When heavily doped β-Ga2O3 (C2/m) in which Ti occupies 2.5% of the Ga positions (N_Ti = 9.5×10²⁰ cm⁻³) (periodic array of neutral dopants, site beside 6 O, at the undoped r2SCAN lattice, no spin-orbit coupling) is calculated with TASK on r2SCAN geometries (remark: not checked against measurements), the mean energy of the lowest majority-spin Ti d level in the conduction band (above the valence band edge) is 5.07 eV, the bottom of the lowest majority-spin Ti d level in the conduction band (above the valence band edge) is 4.99 eV, the top of the lowest majority-spin Ti d level in the conduction band (above the valence band edge) is 5.16 eV, the occupancy of the lowest majority-spin Ti d level in the conduction band is 0.0 % and the share on Ti of the lowest majority-spin Ti d level in the conduction band is 88 %.
When the Σ9 (114)[1-10] symmetric tilt grain boundary in bcc Mo (pulled along its normal at 0 K with the lateral lattice held, 36-site bicrystal 4.5 Å across at its narrowest with boundaries 14 Å apart, 450 eV cutoff, strain counted from the clean bicrystal's length, tension positive) is calculated with r²SCAN (remark: not fully relaxed), the tensile stress at 12.75% strain is 15.8 GPa, the tensile stress at 13.5% strain is 19.1 GPa and the tensile stress at 15% strain is 14.6 GPa.
When an O atom (bonded to 4 In; 3.79 Å from the defect) at an O vacancy holding two H (charge 0; as two H on metals; the missing O was bonded to 4 In; nearest metals In at 1.8 Å, In at 2.4 Å, In at 2.5 Å, In at 3.1 Å and In at 3.7 Å) in am-In2O3 is calculated with HSE06 on r2SCAN geometries (remark: such values missed their lab check; a learned potential made the glass), the ¹⁷O QCC (C_Q) is -2.89 MHz.
We ran scalar-relativistic r2SCAN on an isolated system of one neutral carbon atom and one neutral nitrogen atom (lowest electronic state found, the interaction energy over the bare nuclei's repulsion) (remark: not checked against measurements) and found that its V(r)/[Z₁Z₂e²/(4πε₀r)] at a separation of 0.05 Å is 0.726, its V(r)/[Z₁Z₂e²/(4πε₀r)] at a separation of 0.07 Å is 0.652, its V(r)/[Z₁Z₂e²/(4πε₀r)] at a separation of 0.1 Å is 0.562, its V(r)/[Z₁Z₂e²/(4πε₀r)] at a separation of 0.125 Å is 0.498, its V(r)/[Z₁Z₂e²/(4πε₀r)] at a separation of 0.15 Å is 0.441 and its V(r)/[Z₁Z₂e²/(4πε₀r)] at a separation of 0.2 Å is 0.345.
We ran HSE06 on r2SCAN geometries on amorphous Ta2O5 with one added K atom (Fermi level at mid-gap) (remark: not checked against measurements; a learned potential made the glass) and found that its most stable charge state is 1 e.
When the gas-phase dissociative electron attachment e⁻ + 1,4-C6H4(NH2)2 → C6H7N2⁻ (SMILES [NH]c1ccc(N)cc1) + H (parent molecule: 1,4-diaminobenzene) is calculated with ωB97M-V//ωB97X-D3(BJ) (remark: not checked against measurements), the thermochemical threshold E_th(0 K) is 2.49 eV.
We ran ωB97M-V//ωB97X-D3(BJ) on the gas-phase dissociative electron attachment e⁻ + AlCl2(NHtBu) → AlCl(NHtBu)⁻ + Cl (remark: not checked against measurements) and found that its thermochemical threshold E_th(0 K) is 3.35 eV.
We ran HSE06 on r2SCAN geometries on an O atom (neighbours In at 2.11 Å (which has 5 O), In at 2.17 Å (5 O), In at 2.28 Å (5 O), In at 2.33 Å (5 O); 2.75 Å from the defect) at an O vacancy (charge +1; the missing O was bonded to 4 In; nearest metals In at 2.0 Å, In at 2.2 Å, In at 2.3 Å, In at 3.0 Å and Ga at 3.2 Å) in a-InGaO (In:Ga = 3:1) (remark: not checked against measurements; a learned potential made the glass; it may ionize in a larger cell; this form is never the stable one in HSE06) and found that its ¹⁷O isotropic hyperfine coupling constant is -75.1 MHz, its ¹⁷O hyperfine principal value (smallest in magnitude) is -65.5 MHz, its intermediate-magnitude principal value of the ¹⁷O hyperfine tensor is -65.7 MHz and its ¹⁷O hyperfine principal value (largest in magnitude) is -94.1 MHz.
We ran r²SCAN on a free-standing 0.48 nm diameter [001] nanowire of CuAl2 (I4/mcm) (6 atoms per repeat, as Al4Cu2, 300 K, current along the wire) (remark: not checked against measurements; gapped, so only thermal carriers conduct and the value is very unsure) and found that its ballistic conductance is 0.641 G₀, its ballistic conductance per unit area is 0.276 ×10¹⁵ S/m², its ratio of ballistic conductance per cross-sectional area to that of the bulk is 0.248 and its electrical conductivity normalized to the bulk value for the same constant relaxation time is 0.144.
When gaseous VOBr (name: bromooxovanadium) is calculated with binary-encounter-Bethe (BEB) theory on Hartree-Fock orbitals with an ωB97M-V threshold (remark: not checked against measurements; Hartree-Fock's electronic state may differ from DFT's), the Maxwell-averaged electron ionisation rate coefficient ⟨σv⟩ at T_e = 2 eV is 2.7e-16 m³/s, the Maxwell-averaged electron ionisation rate coefficient ⟨σv⟩ at T_e = 3 eV is 2.2e-15 m³/s, the Maxwell-averaged electron ionisation rate coefficient ⟨σv⟩ at T_e = 5 eV is 1.4e-14 m³/s and the Maxwell-averaged electron ionisation rate coefficient ⟨σv⟩ at T_e = 10 eV is 6.6e-14 m³/s.
When a 4-atom Ru cluster on a free monolayer of MoS2, with one top S in 16 missing (lowest form found, unreacted with the surface) is calculated with PBEsol (remark: the same calculation in r2SCAN+rVV10 missed its lab check; each separated part has a vacancy of its own; rests on an intact structure that is metastable against reacting with the surface), the binding energy per atom relative to isolated adatoms (positive = bound) is 0.02 eV, the single-atom removal energy, referenced to an isolated adatom on the surface is 0.09 eV and the splitting energy into 2-atom + 2-atom adsorbed clusters is 0.32 eV.
When a Ga atom (neighbours O at 1.84, 1.85 and 1.87 Å; nearest metal Ga at 2.59 Å; 1.94 Å from the defect) with the most spin in its sphere at an O vacancy holding one H (charge 0; as H on metal; the missing O was bonded to 2 Ga and 1 Zn; nearest metals Ga at 1.6 Å, Ga at 1.9 Å, Zn at 2.2 Å, Ga at 3.2 Å and Ga at 3.3 Å) in amorphous indium gallium zinc oxide with an atomic ratio of In:Ga:Zn = 1:3:2 is calculated with r²SCAN (remark: a learned potential made the glass; this form is never the stable one in HSE06), the s contribution to the local spin moment in the PAW sphere is 0.112 electrons, the on-site p spin magnetisation within the PAW radius is 0.115 electrons and the atomic d spin population ρ_d within the PAW radius is 0.008 electrons.
When an isolated pair of neutral Na and Ru atoms (lowest electronic state found, classical scattering by the repulsive part of the potential, by centre-of-mass energy) is calculated with scalar-relativistic r2SCAN (remark: not checked against measurements), the elastic momentum-transfer cross section Q_m at 100 eV is 3.39 Å², the elastic momentum-transfer cross section Q_m at 300 eV is 1.96 Å², the elastic momentum-transfer cross section Q_m at 1000 eV is 0.970 Å² and the elastic momentum-transfer cross section Q_m at 3000 eV is 0.459 Å².
We ran RPBE//rev-vdW-DF2 on the reaction cyclo[C(CC)CCCHCHCH]* → cyclo[C(C)CCCHCHCH]* + C* on Ru(10-15) and found that its forward barrier E_a,fwd, referenced to the adsorbed reactant is 1.52 eV.
We ran r2SCAN+rVV10 on a gain peak (mostly the antisymmetric deformation of CH3 bonded to Si) in the infrared difference spectrum (after less before, reacting groups only, field normal to the surface, 20 cm-1 line width) of the step C-H* + SiMe3(NMe2) → C-SiMe3* + HNMe2 on diamond(111), with one H on each top C atom (0.9 nm² cell) (remark: the product may have lower forms) and found that its harmonic vibrational wavenumber ν̃ is 1470 1/cm.
When AlH3 adsorbed on Al/Co-terminated CoAl(110) is calculated with r2SCAN+rVV10//rev-vdW-DF2 (remark: the same calculation in rev-vdW-DF2 missed its lab check; the slab's lower magnetic state isn't used), the adsorption energy E_ads (negative = bound) is -4.16 eV and the E_f relative to Al(s) and H2(g) is -2.61 eV.
We ran r2SCAN-D4/SMD//B3LYP-D4 on Ge–Ge bond oxidation in GeH2(GeH3)-GeH3 (a germanium cluster model) by H2SO5 in aqueous solution (3 further explicit waters, etchant at 1 mol/L, its parts already together, one-step oxidation) (remark: this method missed its lab check) and found that its G_rel of the reactant complex (RC) at 25 °C, with the infinitely separated reactants set to zero is 28.9 kJ/mol, its Gibbs energy of the transition state relative to the separated reactants (2 Ge-O bonds form, Ge-Ge breaks and O-O breaks, 25 °C) is 85.5 kJ/mol and its G_rel of the product complex (25 °C, reference: infinitely separated reactants) is -339.7 kJ/mol.
We ran HSE06-D3(BJ)//r2SCAN+rVV10 on the reaction O-H* + CoCp2 → O-Co(C5H5)* + CpH (CoCp2 = bis(cyclopentadienyl)cobalt) at a full inhibitor layer of bis(dimethylamino)dimethylsilane (bound by SiMe2(NMe2)2 + H* → SiC4H12N* + C2H7N; 2.1 per nm²) on amorphous SiO2 with 4.1 OH per nm² (1.45 nm² cell) (remark: not checked against measurements; one patch of a glass that a learned potential made; the slab has a lower form) and found that its ΔE_TS (vs. separated reactants) is 1.97 eV, its ΔE‡ (from the adsorbed state) is 2.73 eV, its change in transition-state energy due to the inhibitor (inhibited − uninhibited, most favorable site on each) is 1.83 eV and its reaction energy before product desorption, relative to the separated reactants is 0.54 eV.
When the gas-phase reaction Si(OH)(OtBu)3 + HF → SiF(OH)(OtBu)2 + tBuOH is calculated with PBE0-D3(BJ) (remark: not checked against measurements; the barrier from the reactants' complex may be much higher), the one-step activation enthalpy at 298 K relative to the separated reactants is 50.7 kJ/mol and the activation entropy ΔS‡ at 298 K and 1 bar, elementary step, referenced to the isolated reactants is -166 J/(mol K).
We ran HSE06 on Mo-site La in 2H-molybdenum(IV) selenide (remark: less sure for a partly filled d or f shell; a charge may not be stable; not checked against measurements) and found that its (2−/3−) charge transition level above the VBM is 1.28 eV and its (2−/3−) charge transition level below the CBM is 0.13 eV.
We ran r²SCAN on an O atom (bonded to 3 In and 1 Zn; 3.56 Å from the defect) (the lower in coupling of 2 such) at interstitial H (charge -1; as H on metal; nearest metals In at 1.7 Å, Ga at 1.9 Å, Ga at 2.9 Å, In at 3.4 Å and In at 3.5 Å) in am-InGaZnO4 (remark: such values missed their lab check; a learned potential made the glass; usually not the lowest form at this charge) and found that its ¹⁷O QCC (C_Q) is 2.16 MHz and its asymmetry parameter η of the electric field gradient tensor is 0.23.
When H2 adsorbed on a full inhibitor layer of (dimethylamino)trimethylsilane (bound by SiMe3(NMe2) + H* → SiC3H9* + C2H7N; 2.7 per nm²) on amorphous Al2O3 with 7.2×10¹⁴ OH/cm² (1.11 nm² cell) is calculated with rev-vdW-DF2//r2SCAN+rVV10 (remark: r2SCAN+rVV10 missed its lab check on layers' densities and losses; one patch of a glass that a learned potential made; the slab has a lower form), the ΔE_ads for the molecularly adsorbed state (negative = stable) is -0.13 eV.
We ran ωB97M-V//ωB97X-D3(BJ) on the formation of CuH(SiH3)Cl from CuCl and SiH4 by gas-phase oxidative addition (remark: this method missed its lab check on transition metals' reaction enthalpies; a species has a lower, rearranged form; a species is a high-lying triplet, not what would really form) and found that its molar reaction enthalpy Δ_rH at T = 298 K is 210.6 kJ/mol, its Gibbs free energy change for the reaction at 100 °C and 1 bar is 242.4 kJ/mol, its Gibbs free energy change for the reaction at 200 °C and 1 bar is 251.2 kJ/mol, its Gibbs free energy change for the reaction at 300 °C and 1 bar is 259.6 kJ/mol and its Gibbs free energy change for the reaction at 400 °C and 1 bar is 267.9 kJ/mol.
We ran PBE0-D3(BJ) on the gas-phase reaction LaFCl2 → LaCl2 + F and found that its r(La-F), leaving ligand, reactant geometry is 2.066 Å, its total Wiberg-Mayer bond order to the leaving ligand is 0.93, its k_rel (relaxed force constant) of the bond undergoing dissociation is 272 N/m, its net Bader charge on the leaving group in the reactant is -0.73 e and its bond snapping energy (electronic, unrelaxed fragments) is 654 kJ/mol.